Calculated properties

We ran GGA-PBEsol on ordered PbS0.125Se0.75Te0.125 (Cmmm) and found that its bulk modulus is 53 GPa.
When HfMoTi2N4 (Pmm2) is calculated with HSE, the calculated band gap is 0.00 eV.
We ran r2SCAN+SOC on LaMgPtGe2 (I-4m2) and found that its density of states within about 0.2 eV of the Fermi level is 0.256 states/eV per atom.
When Mg2HfO4 (Fd-3m) (under an applied pressure of 4 GPa) is calculated with r²SCAN, the volume is 11.0 Å³/atom.